Within r²SCAN shifted to the HSE06 gap, MgHgS2 (P-4m2) is found to have a zero-frequency electronic refractive index of 2.33, a high-frequency relative permittivity of 5.45, a n at 589 nm of 2.63, a long-wavelength birefringence of 0.009, an optical birefringence at 589 nm of 0.145 and a photon energy hν at the 1 per micron onset of direct absorption of 2.11 eV. Sm2CoPdO6 (P21/c) was studied in r²SCAN+U, where its electron occupation of the 5d subshell per samarium atom equals 1.2, its occupied Sm 5d band centre relative to the VBM equals -3.51 eV, its electron occupation of the 3d subshell per cobalt atom equals 7.1, its occupied Co 3d band centre relative to the VBM equals -2.89 eV, its electron occupation of the 4d subshell per palladium atom equals 7.9 and its occupied Pd 4d band centre relative to the VBM equals -3.93 eV. Ag4NiTeO6 (P-1) was studied in r²SCAN+U, where its conduction-band effective mass equals 0.41 m0. Within r2SCAN, garnet-type Ca3Rh2Ge3O12 is found to have a m*_DOS (electrons) of 13 m0, an effective density of states in the conduction band at 300 K of 1.1e+21 cm⁻³, an energy separation to the next conduction band of 0.00 eV, a hole effective mass of 4.8 m0, a valence-band density-of-states effective mass of 7.0 m0 and an effective valence band density of states (300 K) of 4.6e+20 cm⁻³. Li2Sr4Si4ON8 (P4/mnc) was studied in r2SCAN, where its conduction-band effective mass equals 0.66 m0. Within r2SCAN, NaZnMoO4(OH) (Pnma) is found to have a formation energy relative to the convex hull of 0.0 meV/atom, a cohesive energy of 4.65 eV/atom and a density of 3.99 g/cc. Experimentally, it has a density of 3.965 g/cm³ (single crystal, calculated from lattice parameters, X-ray). RbTl2In3Cl6 (C2/m) was studied in r²SCAN+rVV10, where its electron occupation of the 4p subshell per rubidium atom equals 6.0, its occupied Rb 4p band centre relative to the VBM equals -10.19 eV, its electron occupation of the 6s subshell per thallium atom equals 1.9, its occupied Tl 6s band centre relative to the VBM equals -4.04 eV, its electron occupation of the 6p subshell per thallium atom equals 0.8 and its electron occupation of the 5s subshell per indium atom equals 1.9. Within r2SCAN, LaHfPt2Al (I-4m2) (remark: metallic, and in good metals electrons carry most of the heat) is found to have a bulk-to-shear modulus ratio of 4.62, a longitudinal elastic wave velocity (vl) of 3.76 km/s, a speed of sound (transverse waves) of 1.54 km/s, a Debye sound velocity vD of 1.75 km/s, a Debye temp. of 187 K and a κ_min of 0.50 W m⁻¹ K⁻¹. Li2Mg2PdAuGa2 (P-4m2) was studied in r2SCAN, where its volume per atom equals 15.5 Å³/atom. CsH2F (Pmmn) was studied in r²SCAN+rVV10, where its volume per atom equals 18.1 Å³/atom. FePt2 (Cmcm) was studied in r2SCAN, where its orbital-resolved DOS at EF for Fe 3d (eV⁻¹ per Fe atom) equals 0.62 and its orbital-resolved DOS at EF for Pt 5d (eV⁻¹ per Pt atom) equals 0.34. CsMgMoCl6 (P312) was studied in HSE06, where its calculated E_gap equals 3.72 eV. Within r²SCAN+U+rVV10, Ti6CBr12 (P-1) is found to have an average Bader volume per Ti atom of 10.5 Å^3, an average Bader volume per C atom of 15.5 Å^3 and an average Bader volume per Br atom of 32.0 Å^3. ZrFeZn4 (F-43m) was studied in r2SCAN, where its volume per atom equals 14.7 Å³/atom. Within r2SCAN, Ni2PtGa (P4/mmm) is found to have a volume dependence of the magnetic moment, ∂ln m/∂ln V of 1.15 and a B of 211 GPa. CuMn3I8 (C2/m) was studied in r²SCAN+U+rVV10, where its nearest-neighbour bond length d(Cu–I) equals 2.69 Å and its nearest-neighbour bond length d(Mn–I) equals 2.87 Å.